Simulation summary

amorphous Ga-Zn oxide (Ga:Zn = 1:2), O atom (bonded to 1 Ga and 3 Zn; 3.66 Å from the defect) at interstitial H (charge -1; as H on metal; nearest metals Zn at 1.6 Å, Zn at 1.6 Å, Zn at 2.6 Å, Zn at 2.8 Å and Zn at 3.5 Å) by r2SCAN (remark: not checked against measurements; a learned potential made the glass; usually not the lowest form at this charge; includes a lasting rearrangement of the glass; without the cell's charged background, about 0.2 eV higher per unit of positive charge; with the core hole its sign may differ) → ΔE_B(O 1s, initial state) with respect to the pristine-film O average 0.22 eV, O 1s binding energy shift in the initial-state approximation, relative to the same atom without the defect -0.13 eV
V_O defect in amorphous In-Ga-Zn oxide, In/Ga/Zn = 2/1/2, mean over sites, Fermi level at the conduction band minimum, against ½O2 by DD-PBE0 (remark: a learned potential made the glass; not checked against measurements; some of its traps are shallow in r2SCAN, and may ionise in a larger cell) → charged-state formation energy (q = 0) 3.51 eV
CO2 on clean NiAl(110), coverage 1.08 per nm², reacted: split into O (on Al and Ni) and CO (on Ni), 1 C-O bond opened by rev-vdW-DF2 (remark: the same calculation in r2SCAN+rVV10 missed its lab check; other products may be lower) → reactive adsorption energy relative to the gas-phase molecule (negative = exothermic) -1.34 eV
HfCl4/Si(111):Cl, with each top-layer Si bonded to a single Cl, adsorbed without dissociation, 0.87/nm² by r2SCAN+rVV10 → energy cost of deforming the surface to its adsorbed geometry 0.00 eV, adsorbate strain energy (distortion/interaction analysis) 0.00 eV, interaction energy between the distorted adsorbate and distorted surface -0.34 eV, non-local van der Waals contribution to the adsorption energy -0.25 eV, change in vibrational zero-point energy (ZPE) due to adsorption 0.01 eV, highest harmonic ν̃ of the adsorbate 399 cm-1
bare Pt(111), reaction Mo(PhEt)2 → Mo(PhEt)* + PhEt* (Mo(PhEt)2 = bis(ethylbenzene)molybdenum), 1.07 nm² cell by optB88-vdW//r2SCAN+rVV10 (remark: not checked against measurements; a structure isn't fully relaxed; its electronic state is in doubt) → adsorbed-product state energy with respect to the isolated reactants -3.69 eV
H2* + I* → HI* + H* on the silicon-terminated (10-12) surface of TaSi2 by harmonic transition-state theory on r2SCAN+rVV10//rev-vdW-DF2 (remark: the same calculation in rev-vdW-DF2 missed its lab check on barriers) → log10 of the site-normalized backward rate constant in s⁻¹ at unit coverages, 300 °C 9.5
freestanding (111)-oriented HfO2 thin film 5 cation layers thick, cut from the ferroelectric orthorhombic Pca2_1 phase, polar c axis, OH⁻ groups added to the positive face and H⁺ ions to the negative face, 1 of each per 45 Å² surface cell by r2SCAN+rVV10 (remark: not checked against measurements) → mean bond length in cation plane 1 from the P+ surface 2.135 Å, mean bond length in cation plane 2 from the P+ surface 2.131 Å, mean bond length in cation plane 3 from the P+ surface 2.131 Å, mean bond length in cation plane 4 from the P+ surface 2.130 Å, mean bond length in cation plane 5 from the P+ surface 2.110 Å
gas-phase reaction Sn(thd)2 → Sn(thd) + thd, thd: 2,2,6,6-tetramethyl-3,5-heptanedionato by PBE0-D3(BJ) → shortest Sn–O bond distance to the departing ligand in the reactant 2.138 Å, longest Sn-O bond length to the leaving ligand in the reactant 2.264 Å, total bond order to the leaving ligand (Wiberg-Mayer analysis) 0.82, Σq_Bader over the atoms of the leaving ligand, reactant state -0.73 e, unrelaxed electronic dissociation energy 422 kJ/mol
gaseous HfClBr, name: bromochlorohafnium by PBE0-D3(BJ)//ωB97X-D3(BJ) (remark: not checked against measurements) → VIE 8.04 eV, adiabatic ionization energy (AIE) 7.34 eV, vertical electron affinity EA_v 1.27 eV, adiabatic electron affinity (EA_a) 1.32 eV, vertical electron detachment energy of the anion 1.44 eV
tetragonal (P42/nmc) HfO2 with Gd on 6.25% of the cation sites and compensating vacancies on 1.56% of the O sites, clamped to the polar phase's (111) plane at 0% biaxial strain, in its own lowest orientation, one quasi-random Hf30Gd2O63 cell by r2SCAN (remark: the same calculation in r2SCAN+rVV10 missed its lab check; the tetragonal cell is distorted, and is tetragonal only on average) → mean static k value at fixed strain 30.3, static permittivity normal to the film at fixed strain, with its fourfold axis at about 55° to the film's normal 28.7, lowest principal clamped static permittivity ε^S 21.2, middle principal static relative permittivity at fixed strain 30.4, maximum principal static dielectric constant, strain-clamped 39.3
surface reaction MoO(CH3)Cl3(ads) + H(ads) → MoOCl3(ads) + CH4(ads) on Mo(321) by RPBE//rev-vdW-DF2 (remark: only an estimate, as no saddle converged; further bonds break past the saddle) → activation barrier from reactants adsorbed at infinite separation 0.95 eV
the bcc Mo(110) / 4 atomic planes of rock-salt ZrN(001) / bcc Mo(110) junction, listed from the bottom up, matched at 6:4:6 surface cells, strained by up to 2%, each crystal's close-packed rows turned from the last one's by 11° then 11° by r2SCAN (remark: an idealized interface) → interlayer spacing between the ZrN and the upper Mo 2.50 Å, shortest N-Mo contact at the top Mo-on-ZrN interface 2.22 Å, shortest Zr-Mo contact at the top Mo-on-ZrN interface 2.66 Å
yttrium–antimony neutral-atom pair in isolation, most stable electronic state found, E = 0 for the dissociated atoms by scalar-relativistic r2SCAN (remark: not checked against measurements) → interaction energy ΔE_int at 0.7 Å 995.8 eV, interaction energy ΔE_int at 0.8 Å 597.6 eV, interaction energy ΔE_int at 0.9 Å 372.6 eV, interaction energy ΔE_int at 1 Å 242.6 eV, interaction energy ΔE_int at 1.1 Å 163.1 eV, interaction energy ΔE_int at 1.2 Å 111.4 eV
gas-phase reaction P(NiPr2)3 → P(NHiPr)(NiPr2)2 + propene by PBE0-D3(BJ) (remark: not checked against measurements) → reaction enthalpy change, ΔH_rxn (298 K) 48.7 kJ/mol, entropy of reaction at 298 K and 1 bar 210 J/(mol K)
gas-phase ligand-exchange TS for CuI + SiH2Cl2 → CuCl + SiH2ClI, singlet pathway by ωB97X-D3(BJ) → interatomic distance R(Si-I) of the incipient bond 3.32 Å, Mayer bond order of the forming Si-I bond 0.20
CHCHCHCCH* → CHCCHCHC* + H* on Ru(10-11) by rev-vdW-DF2 (remark: this method missed its lab check) → activation energy from the adsorbed reactant 0.37 eV